AgIn4AlSe8 (silver indium aluminum selenide) in P-42m by r2SCAN+rVV10 -> per-axis rms displacement of Ag atoms from equilibrium at 298 K 0.192 Å, per-axis rms displacement of In atoms from equilibrium at 298 K 0.121 Å, per-axis rms displacement of Al atoms from equilibrium at 298 K 0.115 Å, per-axis rms displacement of Se atoms from equilibrium at 298 K 0.124 Å
cotunnite-type SrH2 in Pnma by DFT (r2SCAN) -> per-axis rms displacement of Sr atoms from equilibrium at 298 K 0.097 Å, per-axis rms displacement of H atoms from equilibrium at 298 K 0.167 Å
Ag2HgSiS4 in I-42m by DFT (r2SCAN) -> per-axis rms displacement of Ag atoms from equilibrium at 298 K 0.201 Å, per-axis rms displacement of Hg atoms from equilibrium at 298 K 0.177 Å, per-axis rms displacement of Si atoms from equilibrium at 298 K 0.101 Å, per-axis rms displacement of S atoms from equilibrium at 298 K 0.132 Å
LiNiPO4 in Cmcm by r2SCAN+U -> per-axis rms displacement of Li atoms from equilibrium at 298 K 0.121 Å, per-axis rms displacement of Ni atoms from equilibrium at 298 K 0.068 Å, per-axis rms displacement of P atoms from equilibrium at 298 K 0.059 Å, per-axis rms displacement of O atoms from equilibrium at 298 K 0.077 Å
primitive tetragonal YRh4B4 by DFT (r2SCAN) -> per-axis rms displacement of Y atoms from equilibrium at 298 K 0.074 Å, per-axis rms displacement of Rh atoms from equilibrium at 298 K 0.067 Å, per-axis rms displacement of B atoms from equilibrium at 298 K 0.083 Å
ordered Hf0.5Ti0.5S2 in P2/m by r2SCAN+rVV10 -> per-axis rms displacement of Hf atoms from equilibrium at 298 K 0.094 Å, per-axis rms displacement of Ti atoms from equilibrium at 298 K 0.119 Å, per-axis rms displacement of S atoms from equilibrium at 298 K 0.086 Å
SnGeO3 in C2/c by DFT (r2SCAN) -> per-axis rms displacement of Sn atoms from equilibrium at 298 K 0.091 Å, per-axis rms displacement of Ge atoms from equilibrium at 298 K 0.073 Å, per-axis rms displacement of O atoms from equilibrium at 298 K 0.112 Å
rock-salt ScS in Fm-3m by DFT (r2SCAN) -> per-axis rms displacement of Sc atoms from equilibrium at 298 K 0.091 Å, per-axis rms displacement of S atoms from equilibrium at 298 K 0.075 Å
O3-NaCoO2 in R-3m by r2SCAN+U -> per-axis rms displacement of Na atoms from equilibrium at 298 K 0.081 Å, per-axis rms displacement of Co atoms from equilibrium at 298 K 0.049 Å, per-axis rms displacement of O atoms from equilibrium at 298 K 0.062 Å
PuF5 (plutonium fluoride) in I4/m by r2SCAN+rVV10 -> per-axis rms displacement of Pu atoms from equilibrium at 298 K 0.119 Å, per-axis rms displacement of F atoms from equilibrium at 298 K 0.161 Å
Ca2MgMnSe4 (calcium magnesium manganese selenide) in P2/m by DFT (r2SCAN) -> per-axis rms displacement of Ca atoms from equilibrium at 298 K 0.097 Å, per-axis rms displacement of Mg atoms from equilibrium at 298 K 0.111 Å, per-axis rms displacement of Mn atoms from equilibrium at 298 K 0.116 Å, per-axis rms displacement of Se atoms from equilibrium at 298 K 0.090 Å
zinc-blende InP by r2SCAN+rVV10 -> per-axis rms displacement of In atoms from equilibrium at 298 K 0.101 Å, per-axis rms displacement of P atoms from equilibrium at 298 K 0.094 Å
Y-Ni compound YNi2 in Fd-3m by DFT (r2SCAN) -> per-axis rms displacement of Y atoms from equilibrium at 298 K 0.089 Å, per-axis rms displacement of Ni atoms from equilibrium at 298 K 0.080 Å
HfGeS in P4/nmm by DFT (r2SCAN) -> per-axis rms displacement of Hf atoms from equilibrium at 298 K 0.061 Å, per-axis rms displacement of Ge atoms from equilibrium at 298 K 0.064 Å, per-axis rms displacement of S atoms from equilibrium at 298 K 0.067 Å
Ba3SeF3 in R-3 by r2SCAN+rVV10 -> per-axis rms displacement of Ba atoms from equilibrium at 298 K 0.105 Å, per-axis rms displacement of Se atoms from equilibrium at 298 K 0.106 Å, per-axis rms displacement of F atoms from equilibrium at 298 K 0.128 Å
NaLiAl2Te4 in I-4 by r2SCAN+rVV10 -> per-axis rms displacement of Na atoms from equilibrium at 298 K 0.227 Å, per-axis rms displacement of Li atoms from equilibrium at 298 K 0.197 Å, per-axis rms displacement of Al atoms from equilibrium at 298 K 0.139 Å, per-axis rms displacement of Te atoms from equilibrium at 298 K 0.155 Å
Mg2CoH5 (magnesium cobalt hydride) in P4/nmm by DFT (r2SCAN) -> per-axis rms displacement of Mg atoms from equilibrium at 298 K 0.093 Å, per-axis rms displacement of Co atoms from equilibrium at 298 K 0.068 Å, per-axis rms displacement of H atoms from equilibrium at 298 K 0.160 Å
SrGeIrO6 in P-31c by DFT (r2SCAN) -> per-axis rms displacement of Sr atoms from equilibrium at 298 K 0.087 Å, per-axis rms displacement of Ge atoms from equilibrium at 298 K 0.070 Å, per-axis rms displacement of Ir atoms from equilibrium at 298 K 0.065 Å, per-axis rms displacement of O atoms from equilibrium at 298 K 0.086 Å
silver jarosite (AgFe3(SO4)2(OH)6) by r2SCAN+U -> per-axis rms displacement of Ag atoms from equilibrium at 298 K 0.187 Å, per-axis rms displacement of Fe atoms from equilibrium at 298 K 0.082 Å, per-axis rms displacement of H atoms from equilibrium at 298 K 0.158 Å, per-axis rms displacement of S atoms from equilibrium at 298 K 0.082 Å, per-axis rms displacement of O atoms from equilibrium at 298 K 0.106 Å
ZnSnF6 (zinc tin fluoride) in R-3 by DFT (r2SCAN) -> per-axis rms displacement of Zn atoms from equilibrium at 298 K 0.095 Å, per-axis rms displacement of Sn atoms from equilibrium at 298 K 0.085 Å, per-axis rms displacement of F atoms from equilibrium at 298 K 0.121 Å
CuMn3Sn2S8 (copper manganese tin sulfide) in R3m by DFT (r2SCAN) -> per-axis rms displacement of Cu atoms from equilibrium at 298 K 0.113 Å, per-axis rms displacement of Mn atoms from equilibrium at 298 K 0.109 Å, per-axis rms displacement of Sn atoms from equilibrium at 298 K 0.096 Å, per-axis rms displacement of S atoms from equilibrium at 298 K 0.100 Å
La2Zn2SbAsO2 in P4mm by DFT (r2SCAN) -> per-axis rms displacement of La atoms from equilibrium at 298 K 0.083 Å, per-axis rms displacement of Zn atoms from equilibrium at 298 K 0.115 Å, per-axis rms displacement of Sb atoms from equilibrium at 298 K 0.099 Å, per-axis rms displacement of As atoms from equilibrium at 298 K 0.101 Å, per-axis rms displacement of O atoms from equilibrium at 298 K 0.089 Å
CsCl-type LaIn in Pm-3m by DFT (r2SCAN) -> per-axis rms displacement of La atoms from equilibrium at 298 K 0.127 Å, per-axis rms displacement of In atoms from equilibrium at 298 K 0.142 Å
CaPd2As2 (calcium palladium arsenide) in I4/mmm by DFT (r2SCAN) -> per-axis rms displacement of Ca atoms from equilibrium at 298 K 0.110 Å, per-axis rms displacement of Pd atoms from equilibrium at 298 K 0.127 Å, per-axis rms displacement of As atoms from equilibrium at 298 K 0.104 Å
Ba2GaSbO in P21/m by r2SCAN+rVV10 -> per-axis rms displacement of Ba atoms from equilibrium at 298 K 0.109 Å, per-axis rms displacement of Ga atoms from equilibrium at 298 K 0.109 Å, per-axis rms displacement of Sb atoms from equilibrium at 298 K 0.104 Å, per-axis rms displacement of O atoms from equilibrium at 298 K 0.114 Å
AgMg2AlTe4 (silver magnesium aluminum telluride) in I-42m by r2SCAN+rVV10 -> per-axis rms displacement of Ag atoms from equilibrium at 298 K 0.174 Å, per-axis rms displacement of Mg atoms from equilibrium at 298 K 0.141 Å, per-axis rms displacement of Al atoms from equilibrium at 298 K 0.121 Å, per-axis rms displacement of Te atoms from equilibrium at 298 K 0.127 Å
CuSbO3F in P-1 by DFT (r2SCAN) -> per-axis rms displacement of Cu atoms from equilibrium at 298 K 0.088 Å, per-axis rms displacement of Sb atoms from equilibrium at 298 K 0.070 Å, per-axis rms displacement of O atoms from equilibrium at 298 K 0.094 Å, per-axis rms displacement of F atoms from equilibrium at 298 K 0.102 Å
BaTe2F10 in C2/c by r2SCAN+rVV10 -> per-axis rms displacement of Ba atoms from equilibrium at 298 K 0.118 Å, per-axis rms displacement of Te atoms from equilibrium at 298 K 0.115 Å, per-axis rms displacement of F atoms from equilibrium at 298 K 0.154 Å
ordered BaTe0.25S0.75 in Cmmm by r2SCAN+rVV10 -> per-axis rms displacement of Ba atoms from equilibrium at 298 K 0.106 Å, per-axis rms displacement of Te atoms from equilibrium at 298 K 0.101 Å, per-axis rms displacement of S atoms from equilibrium at 298 K 0.110 Å
CaSn4Te5 in Immm by r2SCAN+rVV10 -> per-axis rms displacement of Ca atoms from equilibrium at 298 K 0.112 Å, per-axis rms displacement of Sn atoms from equilibrium at 298 K 0.135 Å, per-axis rms displacement of Te atoms from equilibrium at 298 K 0.104 Å
BaMg2V2O8 (barium magnesium vanadium oxide) in R-3 by DFT (r2SCAN) -> per-axis rms displacement of Ba atoms from equilibrium at 298 K 0.102 Å, per-axis rms displacement of Mg atoms from equilibrium at 298 K 0.080 Å, per-axis rms displacement of V atoms from equilibrium at 298 K 0.069 Å, per-axis rms displacement of O atoms from equilibrium at 298 K 0.091 Å
Cs3FeBr5 (cesium iron bromide) in I4/mcm by r2SCAN+U+rVV10 -> per-axis rms displacement of Cs atoms from equilibrium at 298 K 0.175 Å, per-axis rms displacement of Fe atoms from equilibrium at 298 K 0.162 Å, per-axis rms displacement of Br atoms from equilibrium at 298 K 0.187 Å